Calculated properties

orthorhombic V2Si3Ge in Amm2 by DFT (PBEsol) → average volume per atom 13.0 Å³/atom
TiSSe, free-standing 2D crystal by WC → electronic DOS in a window of about ±0.2 eV centered on the Fermi energy 0.238 states/eV per atom
tetragonal CdSnSe2 in P-4m2, on the lattice of CdZnSe2 by LAK → electronic DOS in a window of about ±0.2 eV centered on the Fermi energy 0.137 states/eV per atom
Sb2SeTe2, free-standing 2D crystal, +1.2% biaxial strain in its plane by r2SCAN meta-GGA → min. optical phonon freq. at Γ (imag. as negative) 41.18 1/cm
tetragonal BaAg2Se2 in I4/mmm, +2% biaxial strain in the (001) plane by DFT (PBE) → ε⊥ (normal to the (001) plane) -1.723 %
AgAuPdSn in Pm by DFT (PBEsol) → average volume per atom 17.3 Å³/atom
ilmenite-type MgSnO3 in R-3 by TPSS → computed band gap Eg 2.68 eV [measured: MgSnO3 (phase not stated): optical gap = 3.38 eV (film, direct allowed, spray-deposited from 1:1 Mg:Sn solution, annealed at 500 C, Tauc plot)]
trigonal AuYO2 in P3m1 by MACE-MPA-0 (machine-learned potential) (remark: doubtful) → min. optical phonon freq. at Γ (imag. as negative) -32.64 1/cm
cubic HgSe2 in Pa-3 by rSCAN → computed band gap Eg 0.00 eV
Ge2As2Te5 in P3m1, P3m1 order with 14% unlike pairs by DFT-LDA → electronic DOS in a window of about ±0.4 eV centered on the Fermi energy 0.296 states/eV per atom
monoclinic WMoS2Te2 in Cm, +0.75% biaxial strain in the (100) plane by r²SCAN+D3(BJ) → electron effective mass 0.56 mₑ
trigonal Re2S3Se in P3m1 by PBE+D3(BJ) (remark: without LO-TO splitting) → highest Γ-point phonon frequency 371 1/cm
B2 ScRu in Pm-3m by CHGNet 0.3.0 (machine-learned potential) → incompressibility 175 GPa
orthorhombic CrTaO4 in Cmmm, -2% biaxial strain in the (001) plane by DFT (PBE) → average volume per atom 10.8 Å³/atom
rhombohedral Sb2Se2Te in R-3m by DFT-LDA → formation enthalpy -0.20 eV atom⁻¹
CuTe, free-standing 2D crystal by DFT (PBE) → E_vac − EF 4.50 eV
Zr3SSe5, free-standing 2D crystal by HSE06 hybrid DFT → computed direct band gap 1.429 eV
rhombohedral Cu2InAlO4 in R-3m, +1% uniaxial strain along [0001] by MACE-MPA-0 (machine-learned potential) → strain energy 1.205 meV/atom, σ (uniaxial, tension positive) 3.138 GPa
triclinic Cs4NiGe2O7 in P-1 by PBE+U → lattice parameter along the a axis 6.754 angstrom, lattice parameter b 7.667 angstrom, cell parameter along the c axis 7.767 angstrom
trigonal NbZrN2 in P3m1, +1.5% shear strain between [0001] and [1-100] by DFT (PBE) → computed band gap Eg 0.00 eV
orthorhombic Hf3TiN4 in Pmm2 by r2SCAN meta-GGA → maximum first-shell bond length around titanium 2.217 angstrom
tetragonal CaTe3 in P4/mmm by SevenNet-0 (machine-learned potential) → formation enthalpy -0.81 eV atom⁻¹
hexagonal Nb4TaN5 in P-6m2, +1% uniaxial strain along [0001] by PET-OMAD-S (machine-learned potential) → average volume per atom 10.7 Å³/atom
alpha-NaS in P-62m, -3% uniaxial strain along [1-100] by DFT (PBE) → computed direct band gap 1.545 eV